First-principles data

ZnMgSe₂ (R3m), biaxially strained by -3% in the (0001) plane
functional: r2SCAN
energy relative to the unstrained structure: 15.67 meV per atom
mean in-plane stress (negative in compression): -3.500 GPa

Zn3S2Te (I-4m2), +3.6% biaxial strain in the (001) plane, other dimensions held
functional: r2SCAN
energy relative to the unstrained structure: 24.08 meV per atom
mean in-plane stress (negative in compression): 4.581 GPa

Cu2CdGeSe3Te (Cm), +1% uniaxial strain along [010], other dimensions held
functional: MACE-MPA-0 (machine-learned potential)
energy relative to the unstrained structure: 0.619 meV per atom
σ_uniaxial (tensile > 0): 0.776 GPa

InV₂ (I4/mmm), under biaxial strain of -3% in the (001) plane, other dimensions fixed
functional: r2SCAN
remark: doubtful
energy relative to the unstrained structure: 34.96 meV per atom

PdF4 (Fdd2), +1.6% biaxial strain in the (001) plane
functional: r²SCAN+D3(BJ)-ATM
energy relative to the unstrained structure: 2.017 meV per atom
mean in-plane stress (negative in compression): 1.645 GPa

Sn₃Si₂Ge (Imm2), biaxially strained by -0.5% in the (001) plane
functional: PBEsol
energy relative to the unstrained structure: 0.437 meV per atom
mean in-plane stress (negative in compression): -0.510 GPa

Mg₂SeTe (R3̄m), biaxially strained by -1.6% in the (0001) plane
functional: PET-OMAD-S (machine-learned potential)
energy relative to the unstrained structure: 3.954 meV per atom
mean in-plane stress (negative in compression): -1.732 GPa

Lu₂SrS₂H₄ (I4/mmm), +0.5% axial strain in the [100] direction
functional: LDA
energy relative to the unstrained structure: 0.144 meV per atom
σ_uniaxial (tensile > 0): 0.780 GPa

Al₂Ga₅SbAs₆ (R3m), +3% [112̄0] uniaxial strain, lateral dimensions fixed
functional: GFN1-xTB (tight binding)
energy relative to the unstrained structure: 6.076 meV per atom
σ_uniaxial (tensile > 0): 2.660 GPa

Ba3SrO4 (Pm-3m), +1.5% shear strain between [110] and [001]
functional: LDA
energy relative to the unstrained structure: 0.528 meV per atom
shear stress τ: 0.582 GPa

ZnTiO₃ (zinc metatitanate) (Cmc2₁), +1.5% axial strain in the [010] direction
functional: rigid-ion Morse (force field)
remark: doubtful: it relaxed to a cell whose proportions differ from the given one's by over 8%
energy relative to the unstrained structure: 1.698 meV per atom
σ_uniaxial (tensile > 0): 3.515 GPa

magnesium aluminum oxide spinel (Fd3̄m), biaxially strained by -1.6% in the (111) plane
functional: PBEsol
energy relative to the unstrained structure: 7.055 meV per atom
mean in-plane stress (negative in compression): -7.256 GPa

B20 manganese monosilicide (P2₁3), under biaxial strain of +2.25% in the (001) plane, other dimensions fixed
functional: PET-OMat-S (machine-learned potential)
energy relative to the unstrained structure: 13.36 meV per atom
mean in-plane stress (negative in compression): 7.826 GPa

AcCsSe₂ (P6₃/mmc), under biaxial strain of +1.6% in the (112̄0) plane, other dimensions fixed
functional: TPSS
energy relative to the unstrained structure: 3.840 meV per atom
mean in-plane stress (negative in compression): 0.980 GPa

In4AlGaP2As4 (Cm), +1.5% biaxial strain in the (001) plane, other dimensions held
functional: PET-MAD-S 1.6+D3(BJ) (machine-learned potential)
energy relative to the unstrained structure: 5.357 meV per atom
mean in-plane stress (negative in compression): 2.192 GPa

SnPb₂MgS₄ (P2/m), +2.4% [100] uniaxial strain, lateral dimensions fixed
functional: PBEsol
energy relative to the unstrained structure: 3.939 meV per atom
σ_uniaxial (tensile > 0): 2.188 GPa